DFT results

r²SCAN+rVV10 gives W adatom on a free-standing 1T-HfS<sub>2</sub> monolayer containing a single top-layer S vacancy (where it lands from above) a Bader charge of W of 0.06 e, a Hirshfeld atomic spin moment, W of 0.00 Bohr magnetons, a spin moment of the whole cell (N↑ − N↓) of 0 Bohr magnetons, a r<sub>min</sub>(W–S) of 2.33 Å and a r<sub>min</sub>(W–Hf) of 2.78 Å.

r2SCAN gives the 13 O atoms (those within 4 Å of the defect) at an O vacancy holding one H (charge +1; as H on metal; the missing O was bonded to 3 In and 1 Zn; nearest metals In at 2.1 Å, In at 2.3 Å, In at 2.4 Å, Zn at 2.4 Å and Zn at 3.0 Å) in a-InGaZnO<sub>4</sub> (remark: not checked against measurements; a learned potential made the glass; without the cell's charged background, about 0.2 eV higher per unit of positive charge) an average initial-state O 1s core-level binding energy shift relative to the same atoms in the defect-free structure of 0.21 eV.

r²SCAN+rVV10//rev-vdW-DF2 gives solid Ca(hmds)2(tmeda) (molecular crystal, space group C2/c, 2 formula units per primitive cell, hypothetical packing copied from the Sr analogue) (remark: the same calculation in rev-vdW-DF2 missed its lab check on differences between like compounds) an electronic sublimation energy (no vibrational corrections) of 161.4 kJ mol⁻¹ and a sublimation enthalpy at 298 K, estimated as the static lattice energy magnitude minus 2RT of 156.4 kJ mol⁻¹.

RPBE ΔSCF on r²SCAN+rVV10 geometries gives an N atom (bonded to N) of intact adsorbed N2 on bare Ru(0001) slab (coverage 0.99 per nm²) a binding energy of the N 1s photoemission line (zero at the Fermi level, calibrated using one measured line) of 398.54 eV.

r²SCAN+rVV10 predicts that a gain peak (mostly the antisymmetric C-H stretch of CH3 bonded to Si) in the infrared difference spectrum (after less before, reacting groups only, field normal to the surface, 20 cm-1 line width) of the step O-H* + SiMe2(NMe2)2 → O-SiMe2(NMe2)* + HNMe2 on α-cristobalite SiO2(101) with 4.9 single silanols per nm² (1.6 nm² cell) (remark: not checked against measurements; the product may have lower forms) has a per-cell gain in infrared absorption intensity, given as that of one equally tall line of 8.8 km/mol.

r2SCAN gives a freestanding 0.48-nm-thick (100)-oriented thin film of cubic W [Im-3m] (3 atomic layers, 300 K, current along [001]) (remark: not checked against measurements; magnetic here, unlike the bulk, perhaps spuriously; functionals differ widely on its moments) a ballistic electrical conductance per unit transverse length of 7.97 G₀/nm, a ballistic conductance per unit area of 1.30 ×10¹⁵ S/m², a ballistic conductance per unit area normalised by its bulk value of 1.48, a bulk-normalized conductivity (CRTA, same τ as bulk) of 1.11 and a ratio of majority-spin to total ballistic conductance of 72 %.

r2SCAN predicts that an In atom (with a share of the trapped electrons; neighbours O at 2.13, 2.14, 2.18 and 2.49 Å; nearest metal In at 2.82 Å; 5.17 Å from the defect) at interstitial H (charge -1; as a hydroxyl; nearest metals In at 2.4 Å, Zn at 2.5 Å, In at 2.5 Å, In at 2.8 Å and In at 2.9 Å) in non-crystalline In–Ga–Zn oxide with [In]:[Ga]:[Zn] = 4:1:1 (remark: such values missed their lab check, which had only other elements; a learned potential made the glass; metals trap two of the electrons, and in HSE06 such forms are almost never as stable as charge +1; includes a lasting rearrangement of the glass; the sign means little, as η is near 1) has a ¹¹⁵In NQCC (C_Q) of -205 MHz and an electric-field-gradient (EFG) asymmetry η of 0.95.

r²SCAN on HSE06 geometries predicts that V<sub>Ge</sub> in Ge (at the measured lattice, charge -3, spin 1/2, about C1 symmetry, nucleus: Ge with 4 Ge at 2.45 to 2.49 Å, 4.31 Å from the atom with the most spin) (remark: probably depends on the cell's size; sensitive to the k-mesh) has a spin density integrated over the atom's Voronoi cell of 0.035 electrons.

PBE0-D4//rev-vdW-DF2 gives solid Rh(C6H10)(C5H5) (C6H10 has SMILES C=C(C)C(=C)C) (molecular crystal, space group P21/c, 4 formula units per primitive cell, hypothetical packing copied from the Co analogue) (remark: the same calculation in rev-vdW-DF2 missed its lab check on differences between like compounds) an electronic sublimation energy (no vibrational corrections) of 84.7 kJ mol⁻¹, a sublimation enthalpy at 298 K, estimated as the static lattice energy magnitude minus 2RT of 79.7 kJ mol⁻¹ and a change in D4 dispersion energy on sublimation (static, gas minus crystal) of 89.2 kJ mol⁻¹.

scalar-relativistic PBE0 gives the isolated neutral Mn–Ba diatomic system (lowest electronic state found, relative to the separate atoms) (remark: not checked against measurements) a V(r = 1.3 Å) of 40.38 eV, a V(r = 1.4 Å) of 26.14 eV, a V(r = 1.5 Å) of 17.01 eV, a V(r = 1.6 Å) of 11.21 eV, a V(r = 1.8 Å) of 4.662 eV and a V(r = 2 Å) of 2.143 eV.

LDA on r²SCAN+rVV10 geometries gives a shorted capacitor of tetragonal (P4mm) PbTiO3 (001) between Pt(001) electrodes (17 cation planes thick, ending in PbO, fcc Pt strained to fit the film, abrupt single-domain model) (remark: the same calculation in HSE06 missed its lab check) an electron barrier height for polarization directed away from the interface of 1.05 eV, an electron barrier Φ<sub>e</sub> at the interface with positive bound polarization charge of 0.65 eV, a Φ<sub>p</sub> (P pointing away from the interface) of 0.59 eV and a hole SBH at the interface on the head side of the polarization vector of 0.99 eV.

r²SCAN+rVV10 gives a capacitor at V = 0 (film: wurtzite Al<sub>0.67</sub>Sc<sub>0.33</sub>N (0001), both electrodes: HfN (111) with Hf termination) (8 cation planes thick, ordered alloy with zigzag chains of the rarer cation, rock-salt HfN strained to fit the film, abrupt single-domain model) (remark: this method missed its lab check; a band edge is near the Fermi level in r2SCAN+rVV10, so carriers may spill into the film; includes any change in the interface's bonding) a Φ<sub>n</sub>(P away from electrode) − Φ<sub>n</sub>(P toward electrode) of 0.46 eV, a ferroelectric modulation of the electron barrier height after scaling to a thick film (polarisation away from minus towards the electrode) of 0.48 eV and a λ<sub>eff</sub> of the electrode/film interface of 0.020 Å.

ωB97M-V//ωB97X-D3(BJ) predicts that gaseous AlHI2 (name: hydridodiiodoaluminium) has an I 5p component of the MO emptied upon vertical ionization of 99 % and a root-mean-square orbital radius r<sub>rms</sub> of the electron removed by vertical ionization of 2.5 Å.

ωB97M-V//ωB97X-D3(BJ) gives the gas-phase dissociative electron attachment e⁻ + CH3CO → CH2=C=O + H⁻ (parent molecule: acetyl radical) (remark: not checked against measurements) a minimum energy thermochemically required for the reaction at 0 K of 0.99 eV.

r2SCAN predicts that tetragonal AlTi [P4/mmm] (remark: run without spin, though r2SCAN would give the crystal moments) has a lattice parameter a of 2.812 Å and a lattice parameter c of 4.065 Å.

RPBE on r²SCAN geometries predicts that Ru on C's site in NbC [Fm-3m] (remark: not checked against measurements; the ideal crystal is unstable in this method) has a dissolution energy of Ru with bulk Ru and diamond as reference states of 4.76 eV.

HSE06 ΔSCF on r²SCAN+rVV10 geometries predicts that a C atom (in C2H6N; bonded to 3 H and N; one of 2 alike) of the adsorbed product of the step Hf(NMe2)4 → Hf(NMe2)3* + NMe2* on pristine GaN(10-10) (coverage 1.01 per nm²) (remark: its lab check passed, but had no case like this; the product may have lower forms) has an E<sub>B</sub>(C 1s) (adsorbate-free surface E<sub>vac</sub> = 0, calibrated to one experimental line) of 290.31 eV.

r²SCAN+rVV10//rev-vdW-DF2 predicts that atomic H adsorbed on Si-terminated CoSi2(111) (remark: the same calculation in rev-vdW-DF2 missed its lab check) has a formation energy w.r.t. H<sub>2</sub> gas of -0.50 eV.

DD-r²SCAN predicts that Pt<sub>Si</sub> in Si (net spin 0 μB at charge 0 and 1 μB at charge -1) (remark: the spin is unsure; the carrier changes its orbital on the way; from an extrapolated curve; such barriers missed their lab check, and real ones can be far lower) has an electron capture barrier E<sub>b</sub> (classical, CCD, initial charge state q = 0) of 0.05 eV.

PBE0-D3(BJ)/SMD//B3LYP-D4 predicts that hydrolytic cleavage of the silicon–carbon bond of the SiCN model compound Si(NH<sub>2</sub>)<sub>3</sub>-CH<sub>2</sub>SiH<sub>3</sub> by H2O in an aqueous medium (3 further explicit waters, in pure water, associative path) (remark: this method missed its lab check) has a Gibbs free energy of the product complex relative to the separated reactants at 25 °C of -94.3 kJ mol⁻¹.

rev-vdW-DF2//r²SCAN+rVV10 gives the reaction HfCl4 → HfCl3* + Cl* at a full inhibitor layer of butanethiol (bound by BuSH → C4H9S* + ½ H2; 5.6 per nm²) on pristine TiN(100) (1.78 nm² cell) (remark: not checked against measurements; other bonds change too; the inhibitors move aside, over an unknown barrier; the reference layer relaxed to a lower form) a reaction energy from the separated reactants to the adsorbed products of 0.95 eV.

LDA gives t-HfO<sub>2</sub>:Y (P42/nmc) with 6.25% Y on the cation sublattice and 1.56% charge-compensating V_O on the O sublattice (stress-free, one quasi-random Hf30Y2O63 cell) (remark: the same calculation in r2SCAN+rVV10 missed its lab check; linear only in small fields; functionals disagree widely) a mean static dielectric constant at fixed strain of 42.0, a lowest principal low-frequency permittivity at constant strain, electronic plus ionic of 21.6, an intermediate principal static κ at fixed strain of 48.6 and a highest principal static k value at fixed strain of 55.7.

r²SCAN on HSE06 geometries predicts that the V<sub>O</sub>–C<sub>O</sub> pair in monoclinic ordered Hf<sub>0.5</sub>Zr<sub>0.5</sub>O<sub>2</sub> [Pc] (polar orthorhombic phase, Hf and Zr in alternate (001) planes, charge +1, spin 1/2, on the O site with 2 Hf and 2 Zr at a mean 2.19 Å and the O site with 2 Hf and 2 Zr at a mean 2.19 Å, about C1 symmetry, nucleus: Zr with 6 O at 2.06 to 2.28 Å and 1 C at 2.32 Å, 2.32 Å from the atom with the most spin) (remark: this charge is never the stable one; the isotropic part is numerically unsure by about 3 MHz; the isotropic part lacks core polarization; in a test radical the isotropic part was over 25% off the all-electron value) has an a<sub>iso</sub>(⁹¹Zr) of -41.6 MHz.

r2SCAN gives Nb<sub>C</sub> in diamond (C) (charge +1, Nb relaxed off the site) a niobium–carbon separation (3 closest C atoms neighbouring Nb or its initial position) of 1.84 Å, a spring constant for stretching between niobium and each of the 3 closest carbon atoms adjacent to it or to its initial position of 36.2 eV/Å², an interatomic distance between Nb and the 4th nearest of the carbon atoms neighboring it or its starting position of 2.12 Å and a radial force constant for the 4th shortest Nb–C contact (counting C atoms neighbouring Nb or its unrelaxed site) of 13.9 eV/Å².